Simulation summary

Na₂InAlTe₄ [I4̄] / HSE06+D3 / net magnetic moment μ 0.00 μB per atom